Calculations on substitutional Hg on the Cu site in a sheet of CuC$_{4}$N$_{2}$H$_{4}$Cl$_{2}$ (sublattice concentration 1/4) with HSEsol yield a valence band maximum below the vacuum level of 6.60 eV.
Calculations on a (001)-oriented surface of perovskite lanthanum yttriate (film thickness 11.7 Å) with DFT-PBEsol yield a valence band maximum below the vacuum level of 4.81 eV.
Calculations on a (110)-oriented surface of tetragonal ordered MgS$_{0.5}$Se$_{0.5}$ (space group No. 122) (film thickness 8.2 Å) with DFT-PBEsol yield a valence band maximum below the vacuum level of 6.30 eV.
Calculations on the (001) surface of Ga4SiO8 (space group C2/m) (15.1 Å film) with DFT-r2SCAN yield a valence band maximum below the vacuum level of 6.94 eV.